Calculated properties

Task: estimate the transition-state theory on rev-vdW-DF2//r²SCAN+rVV10 result for the reaction O-[C3H9Si]* + TiBr4 → O-TiBr3* + [C3H9Si]Br at a full inhibitor layer of (dimethylamino)trimethylsilane (bound by SiMe3(NMe2) + H* → SiC3H9* + C2H7N; 0.7 per nm²) on methylated amorphous SiO2 with 2.8 Si-CH3/nm² and 1.4 OH/nm² (model of SiOCH) (1.45 nm² cell, gas at 10 Pa) (remark: not checked against measurements; one patch of a glass that a learned potential made; the slab may have a lower form; with estimated vibrations).
Answer: log10(r_net / s⁻¹) per site at 250 °C, competing reactions neglected -14.2, log10(r_net / s⁻¹) per site at 400 °C, competing reactions neglected -11.1 and log10(r_net / s⁻¹) per site at 550 °C, competing reactions neglected -9.0

Task: estimate the transition-state theory on optB88-vdW//r²SCAN+rVV10 result for the reaction C3H9OSi* + H* → C3H10OSi at a full inhibitor layer of (diethylamino)trimethylsilane (bound by SiMe3(NEt2) + H* → SiC3H9* + C4H11N; 2.7 per nm²) on a-Al2O3 slab with 7.2 surface OH per nm² (1.11 nm² cell) (remark: r2SCAN+rVV10 missed its lab check on layers' densities and losses; one patch of a glass that a learned potential made; the slab has a lower form).
Answer: log10(r_net / s⁻¹) per site at 150 °C, competing reactions neglected 3.3, log10(r_net / s⁻¹) per site at 250 °C, competing reactions neglected 6.2, log10(r_net / s⁻¹) per site at 350 °C, competing reactions neglected 8.2 and log10(r_net / s⁻¹) per site at 450 °C, competing reactions neglected 9.6

Task: estimate the transition-state theory on optB88-vdW//r²SCAN+rVV10 result for the reaction Ti(NMe2)4 → Ti(NMe2)3* + NMe2* (Ti(NMe2)4 = tetrakis(dimethylamido)titanium) at a full inhibitor layer of acetic acid (bound by AcOH → C2H3O2* + ½ H2; 7.6 per nm²) on clean Ru(0001) (1.57 nm² cell, gas at 10 Pa) (remark: not checked against measurements; from a constrained structure, not a true saddle; its electronic state is in doubt; the final products' energy is unknown; the inhibitors move aside, over an unknown barrier; with estimated vibrations).
Answer: log10(r_net / s⁻¹) per site at 150 °C, competing reactions neglected -75.2, log10(r_net / s⁻¹) per site at 250 °C, competing reactions neglected -62.1 and log10(r_net / s⁻¹) per site at 350 °C, competing reactions neglected -53.2

Q: What does transition-state theory on rev-vdW-DF2//r²SCAN+rVV10 give for the reaction N-H* + Mo(NtBu)2(NMe2)2 → N-Mo(NtBu)2(NMe2)* + HNMe2 (Mo(NtBu)2(NMe2)2 = bis(tert-butylimido)bis(dimethylamido)molybdenum) at a full inhibitor layer of butanal (bound by butanal → C4H8O*; 0.9 per nm²) on NH2/NH-terminated amorphous Si3N4 (4.3 NH2/nm², 4.3 NH/nm²) (1.16 nm² cell, gas at 10 Pa) (remark: not checked against measurements; crowded by its periodic images; its edge-sharing tetrahedra may be unusually reactive; one patch of a glass that a learned potential made; the slab has a lower form; with estimated vibrations)?
A: The log10(r_net / s⁻¹) per site at 150 °C, competing reactions neglected is -1.7, the log10(r_net / s⁻¹) per site at 250 °C, competing reactions neglected is -2.3 and the log10(r_net / s⁻¹) per site at 350 °C, competing reactions neglected is -2.6.

Q: What does transition-state theory on ωB97M-V//r²SCAN+rVV10 give for the reaction [C5H7O2]* + HfCp(NMe2)3 → NMe2* + [C5H7O2]Hf(C5H5)(NMe2)2* (HfCp(NMe2)3 = (cyclopentadienyl)tris(dimethylamido)hafnium) at a full inhibitor layer of acetylacetone (enol) (bound by Hacac + OH* → C5H7O2* + H2O; 3.3 per nm²) on amorphous HfO2 with 6.7 OH per nm² (1.19 nm² cell, gas at 10 Pa) (remark: not checked against measurements; a higher saddle may lie on the way; from a constrained structure, not a true saddle; one patch of a glass that a learned potential made; the product can fall back, so it assumes a further step that takes 1 s; with estimated vibrations)?
A: The log10(r_net / s⁻¹) per site at 150 °C, competing reactions neglected is -23.6, the log10(r_net / s⁻¹) per site at 250 °C, competing reactions neglected is -23.0 and the log10(r_net / s⁻¹) per site at 350 °C, competing reactions neglected is -22.5.